Simulation summary

| Crystal | Space group | Theory | Remark | Result |
|---|---|---|---|---|
| FeV3 | Fm-3m, #225 | r²SCAN | - | maximum on-site magnetic moment 1.73 μ_B; J_s 0.16 T; magnitude of the spin polarization at the Fermi level 58 % |
| CaNiPt4 | Cmmm | r²SCAN | - | maximum on-site magnetic moment 0.70 μ_B; J_s 0.00 T; magnitude of the spin polarization at the Fermi level 0.00 %; energy gain of the FM state over the most stable alternative spin configuration -6.5 meV per magnetic atom |
| WNiGdNaO6 | P21, #4 | HSE | - | maximum on-site magnetic moment 6.87 μ_B; J_s 0.00 T; energy gain of the FM state over the most stable alternative spin configuration -3 meV per magnetic atom |
| Cr4AlB5 | Cmcm | r²SCAN | - | maximum on-site magnetic moment 1.66 μ_B; energy gain of the FM state over the most stable alternative spin configuration -22 meV per magnetic atom |
| AgGdPb14S16 | R-3m, #166 | r2SCAN+rVV10 | the magnetic order is undecided | maximum on-site magnetic moment 6.97 μ_B; J_s 0.10 T; energy gain of the FM state over the most stable alternative spin configuration -2 meV per magnetic atom |
| V3FeN4 | P63/mmc, #194 | r²SCAN | the magnetic order is undecided | maximum on-site magnetic moment 2.59 μ_B; J_s 0.46 T; magnitude of the spin polarization at the Fermi level 25 %; energy gain of the FM state over the most stable alternative spin configuration 2 meV per magnetic atom |
| CsGdF4 | Cmcm | r²SCAN | the magnetic order is undecided | maximum on-site magnetic moment 6.82 μ_B; J_s 0.00 T; energy gain of the FM state over the most stable alternative spin configuration 0.0 meV per magnetic atom |
| ThAl2La6BaN6 | Amm2, #38 | r²SCAN | the magnetic order is undecided | maximum on-site magnetic moment 0.08 μ_B; magnitude of the spin polarization at the Fermi level 12 % |